First-principles data

With GGA-PBEsol, we obtain for lead incorporated on the indium sublattice (site 2 of 2) in tetragonal Sc-Zn-In compound Sc12ZnIn3 (space group P4/mmm) (substituted fraction x = 1/6) a substitution energy of -0.01 eV.
Calculations on thallium incorporated on the indium sublattice in wolframite InNbO4 (substituted fraction x = 1/4) with vdW-DF3-opt1 (remark: doubtful: it includes the strain energy of another functional's geometry) yield a substitution energy of 2.63 eV.
With TM, we obtain for Pb substituting for Sn (3-fold site) in SnSTe (space group R3m) (1 in 8) (remark: doubtful: it includes the strain energy of another functional's geometry) a substitution energy of 0.63 eV.
Calculations on sulfur incorporated on the arsenic sublattice (next to 1 As) in orthorhombic ordered In0.5Al0.5As (space group Amm2) (substituted fraction x = 1/18) with GGA-PBEsol yield a substitution energy of -0.24 eV.
With HSE06, we obtain for indium incorporated on the germanium sublattice in tetragonal Sr2Pt3Al4Ge (strontium platinum aluminum germanide) (space group P-4m2) (substituted fraction x = 1/4) (remark: doubtful) a substitution energy of 0.26 eV.
Calculations on iridium incorporated on the tantalum sublattice in rhombohedral Ba2BiTaO6 (substituted fraction x = 1/4) with r²SCAN yield a substitution energy of 8.69 eV.
Calculations on strontium incorporated on the magnesium sublattice in rhombohedral MgVI4 (magnesium vanadium iodide) (space group R-3m) (substituted fraction x = 1/4) with HSE06+D3(BJ) (remark: doubtful: it includes the strain energy of another functional's geometry) yield a substitution energy of -1.48 eV.
With MACE-MPA-0+D3(BJ) (machine-learned potential), we obtain for zinc incorporated on the mercury sublattice in monoclinic CdHg2S3 (cadmium mercury sulfide) (space group C2) (substituted fraction x = 1/8) a substitution energy of -0.64 eV.
Calculations on rhenium incorporated on the niobium sublattice in trigonal NbS (niobium sulfide) (space group P3m1) (substituted fraction x = 1/18) with GGA-PBEsol yield a substitution energy of 2.97 eV.
With r²SCAN+rVV10, we obtain for Li substituting for Hf in cubic Hf3N4 (space group I-43d) (1 in 12) (remark: doubtful) a substitution energy of 6.60 eV.
Calculations on gold incorporated on the rhodium sublattice in triclinic Sr-Rh-Ag compound Sr5RhAg2 (space group P-1) (substituted fraction x = 1/4) with vdW-DF3-opt2 (remark: doubtful: it includes the strain energy of another functional's geometry) yield a substitution energy of -1.19 eV.
With r²SCAN+SOC, we obtain for tantalum incorporated on the titanium sublattice in monoclinic TiSi2 (titanium silicide) (space group C2/c) (substituted fraction x = 1/10) (remark: doubtful: it includes the strain energy of another functional's geometry) a substitution energy of 0.75 eV.
With r²SCAN+SOC, we obtain for silicon incorporated on the arsenic sublattice (site 1 of 4) in trigonal Ga2AlAs2Sb (space group P3m1) (substituted fraction x = 1/12) a substitution energy of 1.39 eV.
With rVV10, we obtain for Mn substituting for Cu in LaCu2Sb2S2O4 (space group Fmmm) (1 in 6) a substitution energy of -1.19 eV.
With PET-OMat-S (machine-learned potential), we obtain for Na substituting for Co in B2 CoGa (space group Pm-3m) (1 in 16) a substitution energy of 2.34 eV.
With r²SCAN+rVV10, we obtain for V substituting for Mn in MnPtSe4 (space group C2/m) (1 in 6) (remark: not the ground state) a substitution energy of -0.13 eV.